Computed values

CaPd2NiGa4 (space group R-3m), (10-10) facet, slab thickness = 6.0 Å; HISS; DOS within ~0.2 eV of E_F: 0.337 states/eV per atom
NbRh5 (space group Cmmm); LDA; DOS within ~0.2 eV of E_F: 0.830 states/eV per atom
V5Ge (space group Cmmm), (100) surface, 10.3 Å film; HISS; DOS within ~0.2 eV of E_F: 0.518 states/eV per atom
CrRu3 (space group Pmmn), (0 0 1) facet, slab thickness = 4.6 Å; r2SCAN; DOS within ~0.2 eV of E_F: 1.247 states/eV per atom
SrMn2C2 (space group I4/mmm), (1 0 0) facet, slab thickness = 3.5 Å; PBEsol; DOS within ~0.2 eV of E_F: 0.658 states/eV per atom; spin polarization near the Fermi level: -3.19 %; largest on-site spin moment: 1.325 μB
TiRuIrAl, (110) film, thickness ≈ 11 Å, Ga substituted for the outermost Al; PBEsol; DOS within ~0.2 eV of E_F: 0.490 states/eV per atom
Ca2Pt2Cd (space group Immm), (0 1 0) facet, slab thickness = 5.8 Å; r2SCAN; DOS within ~0.2 eV of E_F: 0.337 states/eV per atom
Hf6AgSb2, (10-10) film, about 13 Å thick, orientation given in the ordered crystal's axes, with zirconium in place of the outermost hafnium; r2SCAN; DOS within ~0.2 eV of E_F: 0.852 states/eV per atom
SrMgZn2 (space group R-3m), (11-20) facet, slab thickness = 9.2 Å; PBEsol; DOS within ~0.2 eV of E_F: 0.591 states/eV per atom
La2Rh2Bi, (100) film, approximately 8 Å thick, indexed in the unit cell of the ordered structure; r2SCAN; DOS within ~0.2 eV of E_F: 0.361 states/eV per atom
VNiGa (space group I4mm), (110) surface, 15.1 Å film; LDA; DOS within ~0.2 eV of E_F: 0.862 states/eV per atom
Sc2As (space group P4/nmm), (0 0 1) facet, slab thickness = 22.3 Å; TASK; DOS within ~0.2 eV of E_F: 0.808 states/eV per atom